First-principles data

transition-state theory on HSE06-D3(BJ)//r2SCAN+rVV10 predicts that dicarbonyl(cyclopentadienyl)(ethyl)ruthenium adsorbed on a full inhibitor layer of (dimethylamino)trimethylsilane (bound by SiMe3(NMe2) + H* → SiC3H9* + C2H7N; 0.7 per nm²) on amorphous SiO2 with a methylated surface, used as a model of SiOCH, having 2.8 Si-CH3 and 1.4 OH per square nanometer (1.45 nm² slab cell, gas phase at 10 Pa) (remark: not checked against measurements; one patch of a glass that a learned potential made; the slab may have a lower form; with estimated vibrations) has a common logarithm of the fraction of sites occupied by the intact molecule at equilibrium at 250 °C, disregarding reactions of -8.1.

r2SCAN on HSE06 geometries predicts that an indium–oxygen divacancy (Vac_In–Vac_O) in InGaZnO4 (IGZO) (No. 10) (Ga and Zn ordered in rows, charge 0, spin 1/2, on the In site with 6 O at a mean 2.19 Å and the O site with 3 In and 1 Zn at a mean 2.12 Å, about Cs symmetry, nucleus: In with 6 O at 2.09 to 2.26 Å, 2.22 Å from the atom with the most spin, mean of 2 alike) (remark: the isotropic part lacks core polarization) has a ¹¹⁵In isotropic hyperfine constant of -81.7 MHz and a b(¹¹⁵In) (A∥ = a + 2b) of -2.44 MHz.

optB88-vdW//r2SCAN+rVV10 predicts that the reaction Hf(NMe2)4 → Hf(NMe2)3* + NMe2* (Hf(NMe2)4 = tetrakis(dimethylamido)hafnium) at a full inhibitor layer of 2,2,6,6-tetramethyl-3,5-heptanedione (enol) (bound by Hthd → C11H19O2* + ½ H2; 1.9 per nm²) on clean Ru(0001) (A = 1.57 nm² per cell) (remark: not checked against measurements; from a constrained structure, not a true saddle) has an E_TS relative to the separated reactants of 4.28 eV, a reaction barrier from the adsorbed state of 5.15 eV and an increase in TS energy caused by the inhibitor, relative to the uninhibited surface, each at its best site of 6.84 eV.

r²SCAN predicts that Cr replacing Hf in monoclinic hafnia (No. 14) has a Q_Bader(Cr), q = +2 of 2.27 e, a Q_Bader(Cr), q = +1 of 2.18 e, a Q_Bader(Cr), q = 0 of 2.06 e, a Q_Bader(Cr), q = -1 of 1.88 e and a Q_Bader(Cr), q = -2 of 1.48 e.

DD-PBE0 on HSE06 geometries predicts that C on N's site next to a vacancy of N in beta-Si3N4 (P63/m) (charge -1, spin 1/2, on the N site with 3 Si at a mean 1.73 Å and the N site with 3 Si at a mean 1.74 Å, about Cs symmetry, nucleus: Si with 2 N at 1.77 Å and 1 C at 1.78 Å, 3.0 Å from the atom with the most spin) has a Voronoi atomic spin population ρ of 0.128 electrons.

PBE0-D3(BJ) gives the gas-phase reaction VO(OEt)3 → VO(OEt)2 + OEt (remark: not checked against measurements) an enthalpy of bond dissociation at 298 K of 334.2 kJ mol⁻¹ and a ΔS_rxn at 298 K and 1 bar of 190 J/(mol K).

ωB97M-V//ωB97X-D3(BJ) gives the HfF3(AsH3) + F⁺ + 2e⁻ channel in the electron ionization of gas-phase HfF4(AsH3) (remark: not checked against measurements) an E_th (thermochemical, 0 K) of 24.44 eV.

PBEsol on HSE06 geometries predicts that an interstitial H atom in monoclinic zirconium dioxide (charge state 0, total spin 1/2, approximate point group C1) (remark: this charge is never the stable one) has a total spin-up minus spin-down population of the H atoms of 0.01 electrons, a total spin-up minus spin-down population of the O atoms of 0.31 electrons and a total spin-up minus spin-down population of the Zr atoms of 0.68 electrons.